Crystal & System & Method & Remark & Result \\
\hline
CH₃CH₂O adsorbed at Ir(111) with 2.5 nm⁻² of pre-adsorbed Me-amd & 1.61 nm² cell, Me-amd: N,N'-dimethylacetamidinate & RPBE//rev-vdW-DF2 & the same calculation in rev-vdW-DF2 missed its lab check on clean surfaces & formation energy referenced to gas-phase CH₄, H₂O and H₂ 2.82 eV \\
interstitial oxygen near the interface between amorphous HfO₂ and the underlying amorphous InGa₃Zn₂O₈ & 0.7 Å into the amorphous HfO2 from interface 1, bonded to 1 O at charge +2, bonded to 2 Hf + 2 Zn at charge -2, Fermi level at the VBM of amorphous InGa3Zn2O8, against O2 molecules & r²SCAN & one site in one model; includes a wider rearrangement of the stack; not converged with the cell's size; not checked against measurements & formation energy, charge state 0 0.72 eV \\
Al on In's site near the interface of amorphous Al2O3 on amorphous In3GaZn2O8 & 0.7 Å into the amorphous In3GaZn2O8 from interface 1, at a site bonded to 5 O, Fermi level at the VBM of amorphous In3GaZn2O8, against fcc Al and tetragonal In & r²SCAN & one site in one model; not checked against measurements & formation energy, charge state 0 -3.46 eV \\
silicon adatom on silicon-precovered molybdenum (321) (5.4 × 10¹⁴ preadsorbed atoms/cm²) & 1.11 nm² cell & rev-vdW-DF2 & this method missed its lab check on clean surfaces & formation energy w.r.t. SiH₄(g) + H₂(g) -0.74 eV; coverage-induced change in adsorption energy from the clean surface (positive if weaker) 1.06 eV \\
an O vacancy near the interface of HfO2/SiO2 on Si(001) (model 2) & 3.1 Å into the amorphous HfO2 from interface 3, the second interface of SiO2 with HfO2, at a site bonded to 3 Hf, Fermi level at the VBM of Si, against O2 molecules & HSE & one site in one model; not converged with the cell's size; not checked against measurements & formation energy, charge state +1 4.81 eV \\
ZrF on the Si-terminated ZrSi₂(021) surface (axes c < a < b) & - & r2SCAN+rVV10//rev-vdW-DF2 & the same calculation in rev-vdW-DF2 missed its lab check & ΔE_f (vs. Zr(s), HF(g), H₂(g)) -3.00 eV \\
RhCl₂(ads) on (Al,Rh)-terminated RhAl(110) with CH(ads) already present at 7.9 nm⁻² & 1.01 nm² cell & RPBE//rev-vdW-DF2 & the same calculation in rev-vdW-DF2 missed its lab check on clean surfaces; the surface itself rearranges; the search may have missed a lower arrangement of the layer & ΔE_f (vs. Rh(s), HCl(g), H₂(g)) -2.31 eV; coverage-induced change in adsorption energy from the clean surface (positive if weaker) -1.35 eV \\
interstitial oxygen near the Al₂O₃/Si(001) heterointerface & 5.2 Å into the amorphous Al2O3 from interface 2, the lower (001) face of Si against Al2O3, bonded to 2 Al + 1 O at charge 0, bonded to 3 Al at charge -2, Fermi level at the VBM of Si, against O2 molecules & HISS & one site in one model; not checked against measurements & formation energy, charge state 0 0.29 eV \\
interstitial O near the interface of HfO2 on GaN(0001) & 3.5 Å into the amorphous HfO2 from interface 1, the Ga face, (0001), of GaN against HfO2, bonded to 3 Hf + 1 O at charge 0, bonded to 4 Hf at charge -2, Fermi level at the VBM of GaN, against O2 molecules & r²SCAN & one site in one model; not converged with the cell's size; not checked against measurements & formation energy, charge state -1 1.28 eV \\
C₂H₅ on Rh(111) with 3.0 preadsorbed PF₃ per nm² & 1.01 nm² cell & RPBE//rev-vdW-DF2 & the same calculation in rev-vdW-DF2 missed its lab check on clean surfaces & formation energy w.r.t. CH₄(g) + H₂(g) 1.76 eV; coverage-induced change in adsorption energy from the clean surface (positive if weaker) 0.01 eV \\
interstitial hydrogen near the interface between amorphous La₂O₃ and the underlying amorphous SiO₂ & 4.0 Å into the amorphous La2O3 from interface 1, bonded to 1 O at charge +2, bonded to 2 La at charge -1, Fermi level at the VBM of amorphous La2O3, against H2 molecules & HISS & one site in one model; the H stays a proton, with its electrons on the stack's own atoms; a charge may be bound only by the small cell; not checked against measurements & formation energy, charge state 0 0.71 eV \\
missing As atom near the interface of Al₂O₃ on In₀.₅Ga₀.₅As(001) terminated by cations & 4.9 Å into the In0.5Ga0.5As from interface 1, the upper cation-terminated (001) face of In0.5Ga0.5As against Al2O3, at a site bonded to 2 Ga + 2 In, Fermi level at the VBM of In0.5Ga0.5As, against grey As & r²SCAN & one site in one model; not converged with the cell's size; not checked against measurements & formation energy, charge state +3 3.34 eV; formation energy, charge state +2 3.09 eV \\
low-density amorphous InGaZnO₄ (mass density 5.24 g/cm³) containing an O_i defect & at a site where it rests at charge 0 as a peroxide ion, with O bonded to Zn at 1.96 Å, Zn at 2.10 Å, In at 2.23 Å, and O bonded to Zn at 2.01 Å, In at 2.32 Å, Fermi level at the conduction band minimum, against ½O2 & r²SCAN & a learned potential made the glass; not checked against measurements, and a related check on crystals missed; one site in one model; a lower form exists & formation energy of the defect in the -2 charge state -1.17 eV \\
cyclo[C(CC)CHCHCHCH](ads) on RuAl(110), Al/Ru-terminated & - & RPBE//rev-vdW-DF2 & the same calculation in rev-vdW-DF2 missed its lab check & formation energy w.r.t. CH₄(g) + H₂(g) 9.67 eV \\
N vacancy in the near-interface region of SiO₂ on polar-face Al₀.₂₅Ga₀.₇₅N & 3.2 Å into the Al0.25Ga0.75N from interface 2, the N face, (000-1), of Al0.25Ga0.75N against SiO2, at a site bonded to 2 Al + 2 Ga, Fermi level at the VBM of Al0.25Ga0.75N, against N2 molecules & HISS & one site in one model; includes a wider rearrangement of the stack; not converged with the cell's size; not checked against measurements & formation energy, charge state +1 0.75 eV; formation energy, charge state 0 4.86 eV \\
chlorine substituting for oxygen in amorphous gallium zinc oxide with Ga:Zn = 2:1 & at an O site originally bonded to Ga at 1.82 Å, Ga at 1.84 Å, Zn at 1.95 Å, Fermi level at the conduction band minimum, against ½Cl2 and ½O2 & r²SCAN & a learned potential made the glass; not checked against measurements; one site in one model & formation energy of the defect in the +1 charge state 2.33 eV \\
SiI₂OCH(CH₂N(CH₃)₂)(CH₃)* on NiSi(010), Ni/Si termination, axis setting b < a < c & - & rev-vdW-DF2 & this method missed its lab check; the surface itself rearranges & formation energy (against CH4(g), NH3(g), H2O(g), SiH4(g), HI(g) and H2(g)) -0.30 eV \\
SiHCl₂(ads) on NbSi₂(10-12) (Si-term., 3.9 N(CH₃)₂/nm² preadsorbed) & 1.53 nm² cell & r2SCAN+rVV10//rev-vdW-DF2 & the same calculation in rev-vdW-DF2 missed its lab check on clean surfaces; the surface itself rearranges; the layer rearranges into a higher form than its reference, and a lower one may exist & formation energy referenced to gas-phase HCl, SiH₄ and H₂ -1.75 eV; coverage-induced change in adsorption energy from the clean surface (positive if weaker) 0.83 eV \\
HCO adsorbed on Ru(10-15) precovered with 1.8 (EtCp) per nm² & 1.69 nm² cell & r2SCAN+rVV10//rev-vdW-DF2 & the same calculation in rev-vdW-DF2 missed its lab check on clean surfaces & formation energy referenced to gas-phase CH₄, H₂O and H₂ 0.89 eV \\
N on O's site in amorphous Ga-Zn oxide (Ga:Zn = 1:2) & at an O site originally bonded to Ga at 1.86 Å, Ga at 1.88 Å, Zn at 1.96 Å, Fermi level at the conduction band minimum, against ½N2 and ½O2 & r²SCAN & a learned potential made the glass; not checked against measurements, and a related check on crystals missed; one site in one model & formation energy of the defect in the +1 charge state 5.82 eV; formation energy of the defect in the -1 charge state 3.52 eV \\
CH₃C(CH₂)NCCH₃* on Co/Si-terminated CoSi₂(110) & - & r2SCAN+rVV10//rev-vdW-DF2 & the same calculation in rev-vdW-DF2 missed its lab check; the surface itself rearranges & formation energy referenced to gas-phase CH₄, NH₃ and H₂ 4.64 eV \\
extra oxygen atom in an interstitial position near the SiO₂/SiC(11-20) boundary (4H polytype) & 0.4 Å into the amorphous SiO2 from interface 2, bonded to 1 C + 2 Si at charge 0, bonded to 2 Si at charge -2, Fermi level at the VBM of 4H-SiC, against O2 molecules & r²SCAN & one site in one model; its rebonding leaves an atom further out short of a bond; its depth differs with its charge; not checked against measurements & formation energy, charge state -1 1.72 eV \\
interstitial H near the interface of amorphous Al2O3 on amorphous Si3N4 & 0.5 Å into the amorphous Al2O3 from interface 2, bonded to 1 O at charge +1, bonded to 2 Al at charge -1, Fermi level at the VBM of amorphous Si3N4, against H2 molecules & r²SCAN & one site in one model; the H stays a proton, with its electrons on the stack's own atoms; not checked against measurements & formation energy, charge state 0 2.82 eV \\
O vacancy near the a-HfO₂/monolayer-WSe₂ interface & 3.2 Å into the amorphous HfO2 from interface 1, at a site bonded to 3 Hf, Fermi level at the VBM of monolayer WSe2, against O2 molecules & HISS & one site in one model; a nearby site is lower; a lower state of another sort isn't counted; the defect moves or rebonds away from this site; a lower structure may be missing; not checked against measurements & formation energy, charge state +2 2.88 eV \\